r²SCAN gives a Si dangling bond (backed by three Si) with added Cl near the interface of SiO2 on Si0.75Ge0.25(001) strained to Si (0.8 Å from interface 2 on the Si₀.₇₅Ge₀.₂₅ side) (remark: one site in one model; shallow levels aren't counted; a lower structure may be missing) a defect charge q stable over the whole Si₀.₇₅Ge₀.₂₅ bandgap of 0.00 e.